Computed values

r²SCAN+rVV10 run on SnP2S6 (R3) finished: lattice thermal conductivity in its best direction at 300 K by the Boltzmann equation in r2SCAN = 7.57 W/(m K)
r²SCAN+rVV10 run on PtSiS (Pbca, #61) finished: lattice thermal conductivity in its best direction at 300 K by the Boltzmann equation in r2SCAN = 32.30 W/(m K)
DFT-r2SCAN run on AcTaO4 (P21/c, #14), temperature: 300 finished: lattice thermal conductivity in its best direction at 300 K by the Boltzmann equation in r2SCAN = 1.37 W/(m K), mean lattice thermal conductivity with one isotope of each element at 300 K by the Boltzmann equation in r2SCAN = 1.25 W/(m K), share of the heat-carrying phonons' scattering that is by four-phonon collisions at 300 K by the Boltzmann equation in r2SCAN = 15.7 %, free path beyond which half of the heat is carried at 300 K by the Boltzmann equation in r2SCAN = 7.7 nm, lattice thermal conductivity along a at 300 K by the Boltzmann equation in r2SCAN = 1.08 W/(m K), lattice thermal conductivity along b at 300 K by the Boltzmann equation in r2SCAN = 1.37 W/(m K)
DFT-r2SCAN run on Cs2Pd3Te4 (Fmmm, #69), temperature: 300 finished: lattice thermal conductivity in its best direction at 300 K by the Boltzmann equation in r2SCAN = 1.02 W/(m K), mean lattice thermal conductivity with one isotope of each element at 300 K by the Boltzmann equation in r2SCAN = 0.74 W/(m K), share of the heat-carrying phonons' scattering that is by four-phonon collisions at 300 K by the Boltzmann equation in r2SCAN = 18.0 %, free path beyond which half of the heat is carried at 300 K by the Boltzmann equation in r2SCAN = 12.0 nm, lattice thermal conductivity along a at 300 K by the Boltzmann equation in r2SCAN = 1.02 W/(m K), lattice thermal conductivity along b at 300 K by the Boltzmann equation in r2SCAN = 0.94 W/(m K)
DFT-r2SCAN run on LiAl2PS2 (Pnnm) finished: lattice thermal conductivity in its best direction at 300 K by the Boltzmann equation in r2SCAN = 31.89 W/(m K)
DFT-r2SCAN run on AlN (Fm-3m), temperature: 300, grain: 20 finished: lattice thermal conductivity in its best direction at 300 K by the Boltzmann equation in r2SCAN = 75.25 W/(m K), mean lattice thermal conductivity with one isotope of each element at 300 K by the Boltzmann equation in r2SCAN = 75.29 W/(m K), share of the heat-carrying phonons' scattering that is by four-phonon collisions at 300 K by the Boltzmann equation in r2SCAN = 5.7 %, free path beyond which half of the heat is carried at 300 K by the Boltzmann equation in r2SCAN = 66.5 nm, lattice thermal conductivity along a at 300 K by the Boltzmann equation in r2SCAN = 75.25 W/(m K), lattice thermal conductivity along b at 300 K by the Boltzmann equation in r2SCAN = 75.25 W/(m K); vs measured: AlN (phase not stated): thermal conductivity = 180 W/(m K) (ceramic, sintered with 8% Y2O3, yttrium aluminate second phase)
DFT-r2SCAN run on PbLaBi3Si3O13 (P63, #173), temperature: 300 finished: lattice thermal conductivity in its best direction at 300 K by the Boltzmann equation in r2SCAN = 1.05 W/(m K), mean lattice thermal conductivity with one isotope of each element at 300 K by the Boltzmann equation in r2SCAN = 1.00 W/(m K), share of the heat-carrying phonons' scattering that is by four-phonon collisions at 300 K by the Boltzmann equation in r2SCAN = 18.1 %, free path beyond which half of the heat is carried at 300 K by the Boltzmann equation in r2SCAN = 15.5 nm, lattice thermal conductivity along a at 300 K by the Boltzmann equation in r2SCAN = 1.05 W/(m K), lattice thermal conductivity along b at 300 K by the Boltzmann equation in r2SCAN = 1.05 W/(m K)
DFT-r2SCAN run on RbBaYWO6 (P4/nmm, #129) finished: lattice thermal conductivity in its best direction at 300 K by the Boltzmann equation in r2SCAN = 5.80 W/(m K)
DFT-r2SCAN run on HfSnO4 (P2/c), temperature: 300 finished: lattice thermal conductivity in its best direction at 300 K by the Boltzmann equation in r2SCAN = 18.14 W/(m K), mean lattice thermal conductivity with one isotope of each element at 300 K by the Boltzmann equation in r2SCAN = 16.01 W/(m K), share of the heat-carrying phonons' scattering that is by four-phonon collisions at 300 K by the Boltzmann equation in r2SCAN = 2.6 %, free path beyond which half of the heat is carried at 300 K by the Boltzmann equation in r2SCAN = 74.7 nm, lattice thermal conductivity along a at 300 K by the Boltzmann equation in r2SCAN = 16.76 W/(m K), lattice thermal conductivity along b at 300 K by the Boltzmann equation in r2SCAN = 12.79 W/(m K)
DFT-r2SCAN run on Cs8AuIn8Ga3 (R-3c, #167), temperature: 300 finished: lattice thermal conductivity in its best direction at 300 K by the Boltzmann equation in r2SCAN = 0.23 W/(m K), mean lattice thermal conductivity with one isotope of each element at 300 K by the Boltzmann equation in r2SCAN = 0.23 W/(m K), share of the heat-carrying phonons' scattering that is by four-phonon collisions at 300 K by the Boltzmann equation in r2SCAN = 12.0 %, free path beyond which half of the heat is carried at 300 K by the Boltzmann equation in r2SCAN = 18.6 nm, lattice thermal conductivity along a at 300 K by the Boltzmann equation in r2SCAN = 0.23 W/(m K), lattice thermal conductivity along b at 300 K by the Boltzmann equation in r2SCAN = 0.23 W/(m K)
DFT-r2SCAN run on BeW6O12 (R-3, #148) finished: lattice thermal conductivity in its best direction at 300 K by the Boltzmann equation in r2SCAN = 17.48 W/(m K)
r²SCAN+rVV10 run on V2O5 (Pnma, #62) finished: lattice thermal conductivity in its best direction at 300 K by the Boltzmann equation in r2SCAN = 7.43 W/(m K)
DFT-r2SCAN run on LaGeAsO6 (P312, #149), temperature: 300 finished: lattice thermal conductivity in its best direction at 300 K by the Boltzmann equation in r2SCAN = 11.30 W/(m K), mean lattice thermal conductivity with one isotope of each element at 300 K by the Boltzmann equation in r2SCAN = 10.16 W/(m K), share of the heat-carrying phonons' scattering that is by four-phonon collisions at 300 K by the Boltzmann equation in r2SCAN = 4.0 %, free path beyond which half of the heat is carried at 300 K by the Boltzmann equation in r2SCAN = 22.9 nm, lattice thermal conductivity along a at 300 K by the Boltzmann equation in r2SCAN = 11.30 W/(m K), lattice thermal conductivity along b at 300 K by the Boltzmann equation in r2SCAN = 11.30 W/(m K)
DFT-r2SCAN run on MgAl2SiAs4 (Cmcm, #63) finished: lattice thermal conductivity in its best direction at 300 K by the Boltzmann equation in r2SCAN = 15.59 W/(m K)
DFT-r2SCAN run on KNaCaSiS4 (P21, #4), temperature: 300 finished: lattice thermal conductivity in its best direction at 300 K by the Boltzmann equation in r2SCAN = 0.86 W/(m K), mean lattice thermal conductivity with one isotope of each element at 300 K by the Boltzmann equation in r2SCAN = 0.69 W/(m K), share of the heat-carrying phonons' scattering that is by four-phonon collisions at 300 K by the Boltzmann equation in r2SCAN = 19.2 %, free path beyond which half of the heat is carried at 300 K by the Boltzmann equation in r2SCAN = 5.2 nm, lattice thermal conductivity along a at 300 K by the Boltzmann equation in r2SCAN = 0.86 W/(m K), lattice thermal conductivity along b at 300 K by the Boltzmann equation in r2SCAN = 0.49 W/(m K)
DFT-r2SCAN run on Hf2(BO4)(PO4) (I-4m2, #119), temperature: 300, grain: 20 finished: lattice thermal conductivity in its best direction at 300 K by the Boltzmann equation in r2SCAN = 20.95 W/(m K), mean lattice thermal conductivity with one isotope of each element at 300 K by the Boltzmann equation in r2SCAN = 18.48 W/(m K), share of the heat-carrying phonons' scattering that is by four-phonon collisions at 300 K by the Boltzmann equation in r2SCAN = 4.0 %, free path beyond which half of the heat is carried at 300 K by the Boltzmann equation in r2SCAN = 95.0 nm, lattice thermal conductivity along a at 300 K by the Boltzmann equation in r2SCAN = 17.07 W/(m K), lattice thermal conductivity along b at 300 K by the Boltzmann equation in r2SCAN = 17.07 W/(m K)